With DFT-r2SCAN, we obtain for Mn segregated at the Σ9 (114)[1-10] symmetric tilt grain boundary in bcc Mo (substituting for Mo 2.1 Å from the boundary plane, one solute atom per 0.84 nm²) (remark: this method missed its lab check) a solute segregation energy, referenced to a substitutional site in bulk Mo (negative values favour segregation) of -0.03 eV.